Calculated properties

H-covered Si(110) with one adatom bound to each topmost Si, etch step H2O2(g) → H2O (near the surface, with no covalent bond to it) + O (on the site's own Si and its neighbour Si), with the surface's Si-Si parted (the first reaction of H2O2 near the Si-Si back bond of (*Si)(*SiH)2Si(OH)), supercell cross-section 1.25 nm² by transition-state theory on r2SCAN+rVV10 (remark: this method missed its lab check on barriers; another bond may react more easily) → log₁₀ of the barrier-crossing rate (s⁻¹ per free site) from the gas phase at 25 °C and 1 Torr -3.5, log₁₀ of the barrier-crossing rate (s⁻¹ per free site) from the gas phase at 250 °C and 1 Torr -1.2, log₁₀ of the barrier-crossing rate (s⁻¹ per free site) from the gas phase at 600 °C and 1 Torr 0.2, decadic logarithm of the barrier-crossing rate constant in s⁻¹ from the adsorbed state at 25 °C 0.9, decadic logarithm of the barrier-crossing rate constant in s⁻¹ from the adsorbed state at 250 °C 5.7, decadic logarithm of the barrier-crossing rate constant in s⁻¹ from the adsorbed state at 600 °C 8.4
amorphous InGaO_x (In/Ga = 1/1), O atom (neighbours Ga at 1.89 Å (which has 4 O), Ga at 1.91 Å (3 O), Ga at 2.02 Å (5 O); 3.48 Å from the defect) at an O vacancy (charge +1; the missing O was bonded to 3 Ga; nearest metals Ga at 2.0 Å, Ga at 2.0 Å, Ga at 2.4 Å, In at 3.4 Å and Ga at 3.7 Å) by HSE06 on r2SCAN geometries (remark: a learned potential made the glass; it may ionize in a larger cell; this form is never the stable one in HSE06) → l = 0 component of the spin population in the atom's PAW augmentation sphere 0.006 electrons, l = 1 projected spin population in the atom's PAW augmentation sphere 0.038 electrons
pristine W(110), ordered monolayer of the thiol C6H5F9S (R-SH → RS* + ½ H2, R = 1H,1H,2H,2H-perfluorohexyl), surface density 2.83 molecules per nm², 1 in each cell by rev-vdW-DF2 (remark: this kind of calculation missed its lab check; such changes were mostly too negative) → WF shift vs. uncoated substrate -0.23 eV
pristine Mo(110), F atom (bonded to Mo, and to Mo of the surface; F-Mo 2.14 Å, F-surface Mo 2.03 Å; one of 2 alike) of intact adsorbed MoF6, at a coverage of 0.89/nm² by RPBE ΔSCF on r2SCAN+rVV10 geometries (remark: not checked against measurements; at best metastable, as a reacted form is lower) → ΔBE(F 1s) vs. F bonded to Mo in MoF6(g) (adsorbate-free surface work function Φ added) -4.21 eV
a-SiO2 with a low mass density, one CH4 molecule, diffusion bottleneck of a single cell, in an Si8O8 ring, centered 2.62 Å from the closest atom of the guest-free glass, closest contact d(H–O) = 2.31 Å by r2SCAN+rVV10 (remark: the glass is a bond-switching model) → hop distance over the barrier 5.4 Å, maximum host-atom displacement between the endpoints of the migration step 0.1 Å, energy barrier for that single jump from its higher-energy side at coarser settings 0.42 eV, ΔE‡ for that one hop from the deeper to the shallower site (coarser settings) 0.44 eV
zinc blende Al0.67Sc0.33N with Ca on 2.08% of the cation sites and O on 2.08% of the anion sites, stress-free, one quasi-random Al31Sc16CaN47O cell by LDA (remark: not checked against measurements) → energy above the wurtzite phase 115.8 meV per formula unit
In-Ga-Zn oxide (amorphous, 1:1:2 metal atomic ratio), O atom (of a hydroxyl; neighbours Zn at 1.98 Å (which has 5 O), Zn at 2.05 Å (4 O), In at 2.33 Å (6 O); H at 1.002 Å; 1.0 Å from the defect) at interstitial H (charge +1; as a hydroxyl; nearest metals Zn at 2.2 Å, Zn at 2.4 Å, Zn at 2.5 Å, Ga at 2.5 Å and In at 2.7 Å) by r2SCAN (remark: not checked against measurements; a learned potential made the glass; without the cell's charged background, about 0.2 eV higher per unit of positive charge; with the core hole its sign may differ) → O 1s binding energy shift without final-state effects, relative to the O average in the defect-free film 0.78 eV, initial-state O 1s core-level binding energy shift relative to the same atom in the defect-free structure 1.15 eV
gas-phase reaction TiF(OMe)3 → TiF(OMe)2 + OMe by ωB97M-V//PBE0-D3(BJ) (remark: not checked against measurements; unsure, as CCSD(T) disagrees) → BDE at 298 K 376.4 kJ/mol, reaction Gibbs free energy at 298 K and 1 bar 321 kJ/mol, reaction Gibbs free energy at 500 K and 1 bar 280 kJ/mol, reaction Gibbs free energy at 700 K and 1 bar 239 kJ/mol
Zn in place of one Ir atom 0.8 Å below the Si-terminated IrSi(011) surface, axes b < a < c by rev-vdW-DF2 → signed vertical distance of Zn above the clean slab's top atoms -0.57 Å, distance of Zn from the ideal lattice position 0.38 Å, shortest d(Zn–Si) 2.49 Å, shortest d(Zn–Ir) 2.69 Å, Bader charge on Zn 0.36 e, largest host-lattice atomic displacement u_max 0.31 Å
monoclinic gallium(III) oxide, vacancy–hydrogen defect pair (V(O)–H(i)), O site, CN = 3 (Ga), d_avg = 1.91 Å, M = 1 μB (q = +2), 0 μB (q = +1), metastable at q = +1 by r2SCAN + one-dimensional multiphonon theory with HSE06 coupling (remark: one charge is never the lowest (negative U); the pair isn't bound at some charges; the host also self-traps holes; from an extrapolated curve; the repulsion is overstated; such values missed their lab check badly, and real capture can be far faster) → direct non-radiative multiphonon capture cross-section for holes at room temperature, defect initially in charge state +1 1.6e-20 cm²
production of NH2⁻ plus NiCl by dissociative attachment of a free electron to vapor-phase NiCl(NH2) by CCSD(T)//ωB97X-D3(BJ) (remark: not checked against measurements) → thermodynamic threshold energy at 0 K 2.57 eV
a-Si3N4 surface bearing 4.3 NH2 groups and 4.3 NH groups per nm², reaction Mo(CO)6 → MoC6O6(NH2)* (in which the surface's Si-N bond parts, with what it took from the surface in brackets) at a full inhibitor layer of 1,2,4-triazole (bound by triazole + NH2* → C2H2N3* + NH3; 3.4 per nm²), simulation cell cross-section 1.16 nm² by HSE06-D3(BJ)//r2SCAN+rVV10 (remark: not checked against measurements; its edge-sharing tetrahedra may be unusually reactive; one patch of a glass that a learned potential made; the slab has a lower form) → transition-state energy referenced to the reactants at infinite separation 1.31 eV, activation energy from the adsorbed state 1.99 eV, TS energy on the inhibited surface relative to that on the uninhibited surface, each at its best site 0.43 eV, E(adsorbed products) − E(separated reactants) -0.39 eV
antipolar orthorhombic (Pbca) HfO2 doped with 6.25 cat.% Si, no applied stress, one SQS realization with cell contents Hf30Si2O64 by r2SCAN+rVV10 → cell volume normalised by the number of cation sites 32.48 Å^3
m-Hf0.5Zr0.5O2 (space group P21/c) with substitutional Y at 6.25% and Sc at 6.25% of cation sites plus charge-compensating vacancies at 3.12% of O sites, no applied stress, one SQS realization with cell contents Hf14Zr14Y2Sc2O62 by r2SCAN+rVV10 → mean static dielectric constant at fixed strain 17.8, ε_min^S (static, smallest principal value) 15.2, second-largest principal static permittivity at constant strain 18.3, largest principal static dielectric constant at fixed strain 20.0
(0001)-oriented wurtzite Al0.67Sc0.33N between shorted (110)-oriented molybdenum electrodes, 8 cation planes thick, ordered alloy with zigzag chains of the rarer cation, bcc Mo strained to fit the film, abrupt single-domain model, with 2/3 N added for each outermost cation at its top interface, polarized toward the top interface, at the interface that the polarization points away from by r2SCAN+rVV10 (remark: not checked against measurements) → interfacial N–Mo contact density (N in the film, Mo in the electrode) 19.3 per nm², closest N(film)···Mo(electrode) contact 2.06 Å, average contact length d_avg from nitrogen in the film to molybdenum in the electrode 2.33 Å, interfacial Al–Mo contact density (Al in the film, Mo in the electrode) 13.3 per nm², closest Al(film)···Mo(electrode) contact 2.66 Å, average contact length d_avg from aluminum in the film to molybdenum in the electrode 2.92 Å
4H-silicon carbide (P63mc), tin-on-silicon substitution (Sn(Si)), 4H phase, 1×10^20 cm^-3 neutral defects on hexagonal Si sites, average over crystal directions by HSE06 (partly with r2SCAN force constants) + T-matrix and Boltzmann transport (remark: the same calculation in r2SCAN missed its lab check; from a small supercell, whose images affect the defect strongly) → κL at 200 K 262 W m⁻¹ K⁻¹, κL at 400 K 134 W m⁻¹ K⁻¹, κL at 600 K 93.4 W m⁻¹ K⁻¹